First-principles data

Task: estimate the ωB97X-D3(BJ) result for gaseous SbOBr (name: bromooxoantimony).
Answer: Hirshfeld charge of the antimony atom 0.58 e, Hirshfeld charge of the oxygen atom -0.41 e and Hirshfeld charge of the bromine atom -0.17 e

Task: estimate the detailed balance with unit sticking on rev-vdW-DF2 result for NO* on the N-terminated ε-TaN(101̄1) surface (remark: this method missed its lab check on binding energies).
Answer: log10 of the desorption rate constant in s⁻¹ at 200 °C -29.2, log10 of the desorption rate constant in s⁻¹ at 300 °C -21.1 and log10 of the desorption rate constant in s⁻¹ at 400 °C -15.5

Task: estimate the r²SCAN result for an O atom (bonded to 2 In and 2 Ga; 2.88 Å from the defect) at interstitial H (charge -1; as H on metal; nearest metals Ga at 1.6 Å, Ga at 2.0 Å, Ga at 2.8 Å, In at 3.2 Å and In at 3.2 Å) in amorphous ternary oxide containing indium and gallium in a mole ratio of 1 to 1 (remark: not checked against measurements; a learned potential made the glass; usually not the lowest form at this charge; without the cell's charged background, about 0.2 eV higher per unit of positive charge; with the core hole its sign may differ).
Answer: initial-state chemical shift of the O 1s binding energy from its mean in the defect-free film 0.49 eV and ΔEB(O 1s, initial state) with respect to the same site in the defect-free cell -0.07 eV

Task: estimate the scalar-relativistic r2SCAN result for a neutral Cu atom interacting with a neutral As atom in vacuum (energy: CM frame, scattering: classical, potential: repulsive part, state: lowest found) (remark: not checked against measurements).
Answer: momentum transfer cross-section σmt at a collision energy of 100 eV 3.59 Å², momentum transfer cross-section σmt at a collision energy of 300 eV 2.31 Å², momentum transfer cross-section σmt at a collision energy of 1000 eV 1.27 Å² and momentum transfer cross-section σmt at a collision energy of 3000 eV 0.646 Å²

Q: What does r2SCAN+rVV10 give for lanthanum- and cerium-doped Pca2_1 HfO₂ with the two dopants on 6.25% and 3.12% of the cation sites respectively and 1.56% of the O sites vacant for charge compensation (σ = 0, single SQS configuration, Hf₂₉La₂CeO₆₃) (remark: not checked against measurements)?
A: The Hill average of the bulk modulus, KH is 210 GPa and the modulus of rigidity (Hill average) is 104 GPa.

Q: What does PBEsol on HSE06 geometries give for the point defect Cr_{Ga} in monoclinic Ga₂O₃ (charge +1, spin 1, on the Ga site with 6 O at a mean 2.00 Å, about Cs symmetry, nucleus: Ga with 4 O at 1.82 to 1.89 Å, 3.32 Å from the atom with the most spin, mean of 2 alike) (remark: the isotropic part lacks core polarization)?
A: The Fermi contact term for ⁶⁹Ga is 24.1 MHz and the b(⁶⁹Ga) (axial hf term, A∥ = a + 2b) is 1.45 MHz.

Q: What does PBEsol ΔSCF on r2SCAN+rVV10 geometries give for a surface O atom (bonded to H and 2 Al, and to Ti of the adsorbate; donating 2 H bonds to O; 0.1 Å below the adsorbate-free surface's top heavy atom) beside the adsorbed product of the step O-H* + O-TiCl3* → (O)2TiCl2* + HCl (earlier: TiCl4 binds at O-H and loses Cl as HCl) on hydroxylated α-Al2O3(0001), with 15.3 bridging OH per nm² (coverage 0.73 per nm²) (remark: its lab check passed, but had no case like this; the product may have lower forms)?
A: The O 1s XPS binding energy referred to the vacuum level of the surface before adsorption and calibrated to a single measured peak is 535.97 eV and the O 1s BE shift from the substrate signal is 1.63 eV.

Q: What does r2SCAN + Boltzmann transport with electron-phonon scattering give for LiPd₂Tl (I4/mmm) (remark: this method missed its lab check on Hall coefficients for a constant mean free path; so anisotropic that a polycrystal's value can lie far from the mean)?
A: The ordinary Hall effect (OHE) coefficient in a weak a-axis magnetic field at 295 K (negative for electrons) is -0.901 ×10⁻¹⁰ m³/C, the normal Hall coefficient at 295 K in a weak magnetic field parallel to c (negative for n-type conduction) is 0.971 ×10⁻¹⁰ m³/C, the direction-averaged ordinary low-field Hall coefficient RH at 295 K (negative for electrons) is -0.277 ×10⁻¹⁰ m³/C and the 295 K Hall mobility calculated from directional means (phonon scattering only) is 5.3 cm²/(V s).